## orthorhombic cobalt nickel silicide (CoNi3Si4) in Pmc21, No. 26, -1.5% biaxial strain in the (001) plane
DFT (LDA) results
density of states within about 0.4 eV of the Fermi level: 0.282 states/eV per atom

## Ta2WCo9 in R3m, +1.5% biaxial strain in the (10-10) plane, other dimensions held
DFT-PBEsol results
density of states within about 0.4 eV of the Fermi level: 1.028 states/eV per atom
energy relative to the unstrained cell: 10.22 meV/atom
mean in-plane stress, positive in tension: 9.406 GPa

## trigonal barium platinum bismuth oxide (BaPtBiO6) in P-31m, No. 162
DFT-r2SCAN results
density: 7.188 g/cm³
mean distance to the nearest neighbour: 2.121 Å
lattice constant a: 5.454 Å
lattice constant c: 11.43 Å

## tetragonal Cd2Hg2S3Se in P4/mmm, No. 123
DFT-PBEsol results
energy of formation: -0.28 eV/atom

## cubic molybdenum manganese arsenide (MoMnAs) in P-43m, No. 215, +0.75% uniaxial strain along [110]
DFT-HSE06 results
density of states within about 0.4 eV of the Fermi level: 0.193 states/eV per atom
energy relative to the unstrained cell: 0.517 meV/atom
uniaxial stress, positive in tension: 1.486 GPa

## Zr3TiSb4 in P3m1
DFT-r2SCAN results
density of states within about 0.4 eV of the Fermi level: 0.558 states/eV per atom

## cubic zirconium platinum germanide (Zr4Pt7Ge6) in Im-3m, No. 229
DFT-r2SCAN results
lattice constant a: 8.316 Å
density: 12.51 g/cm³
mean distance to the nearest neighbour: 2.678 Å
shortest distance from Zr to its first shell of neighbours: 2.940 Å
longest distance from Zr to its first shell of neighbours: 2.985 Å

## orthorhombic PtLi intermetallic in Pmmn, No. 59
SCAN+rVV10 results
density of states within about 0.2 eV of the Fermi level: 0.550 states/eV per atom
mean Fermi velocity: 4.613 10⁵ m/s

## rhombohedral Ag3Ru4 intermetallic in R-3m, No. 166
DFT-r2SCAN results
volume: 15.2 Å³/atom

## monoclinic copper gallium oxide (CuGaO2) in Pm, No. 6
DFT-r2SCAN results
spin polarisation near the Fermi level: -20.88 %
largest spin moment on one atom: 0.126 μB

## tetragonal yttrium bismuth oxide (Y2BiO2) in I4/mmm, No. 139
DFT-r2SCAN results
density of states within about 0.2 eV of the Fermi level: 0.118 states/eV per atom

## tetragonal magnesium zirconium titanium oxide (Mg4Zr3TiO12) in P4/mmm, No. 123, at 2 GPa
DFT-r2SCAN results
lattice constant a: 4.019 Å
lattice constant c: 15.99 Å
density: 3.926 g/cm³
mean distance to the nearest neighbour: 2.120 Å
mean distance from the Mg site to its 12 nearest neighbours: 2.842 Å

## trigonal Mn2Pt5Co intermetallic in P3m1, No. 156
DFT-r2SCAN results
density of states within about 0.2 eV of the Fermi level: 0.632 states/eV per atom
spin polarisation near the Fermi level: 8.47 %
largest spin moment on one atom: 4.035 μB

## GaSeS in P-1
HSE06+D3 results
remark: doubtful
volume: 23.3 Å³/atom

## HgBrI in Cmc21, at 1 GPa
HSE06+D3 results
lattice constant a: 4.515 Å
lattice constant b: 7.248 Å
lattice constant c: 12.89 Å
density: 6.416 g/cm³
mean distance to the nearest neighbour: 2.535 Å
shortest distance from I to its first shell of neighbours: 2.633 Å

## tetragonal Sr2CaPBi in P4/mmm, No. 123, at 1.5 GPa
DFT-r2SCAN results
volume: 34.6 Å³/atom

## cubic LiMnAu2 intermetallic in Fm-3m, No. 225, spins parallel
DFT (LDA) results
volume: 14.4 Å³/atom

## tetragonal FeTlAl intermetallic in I4mm, No. 107
DFT-PBEsol results
remark: doubtful
lattice constant c: 9.712 Å

## tetragonal WRu4 intermetallic in I4/m, No. 87, on the lattice of WAl4
DFT-HSE06 results
density of states within about 0.2 eV of the Fermi level: 0.819 states/eV per atom
elastic constant C11: 208.3 GPa
elastic constant C12: -11.78 GPa
elastic constant C13: 217.6 GPa
elastic constant C33: 337.1 GPa
elastic constant C44: 149.0 GPa

## monoclinic Co2Pt4Ni3 intermetallic in C2/m, No. 12
DFT-r2SCAN results
volume: 13.1 Å³/atom

## rhombohedral MoAu3 intermetallic in R-3m, No. 166
EAM (force field) results
lowest optical phonon at the zone centre (negative if imaginary): 35.10 cm⁻¹

## orthorhombic Mo5Fe3 intermetallic in Cmmm, No. 65
DFT-PBEsol results
volume: 13.7 Å³/atom

## BiSbTe3, two-dimensional structure
r2SCAN+rVV10 results
calculated smallest direct gap: 1.197 eV

## trigonal magnesium cadmium zinc selenide (Mg3Cd2ZnSe6) in P3m1, No. 156
GLLB-SC results
mean electron mass: 0.17 m_e